With r2SCAN, we obtain for lacunar spinel AlMo4S8 (space group #216) an Al RMS displacement per axis at 298 K of 0.075 angstrom, a Mo RMS displacement per axis at 298 K of 0.064 angstrom and a S RMS displacement per axis at 298 K of 0.075 angstrom.
Calculations on SnGeO3 (space group R-3) with r2SCAN yield a total (electronic + ionic) dielectric constant of 16.4.